DFT results

compound & symmetry & system & method & result \\
\hline
NbB2 & P6/mmm & Ge migration by the interstitial mechanism & DFT-r2SCAN & local magnetic moment on Ge in the most stable configuration 0 μB; defect-induced volume change upon relaxation, lowest-energy state 22.1 Å^3; closest Ge-B contact in the lowest-energy structure 1.99 Å \\
Ni2Al3 & P-3m1 & vacancy-mediated migration of Ge, Ge substituting for Ni together with an Ni vacancy as the initial state, whose lowest-energy solute-vacancy complex places Ge on an Al site & DFT-r2SCAN & local magnetic moment on Ge in the most stable configuration 0 μB; defect-induced volume change upon relaxation, lowest-energy state 5.9 Å^3; closest Ge-Ni contact in the lowest-energy structure 2.56 Å; closest Ge-Al contact in the lowest-energy structure 2.58 Å \\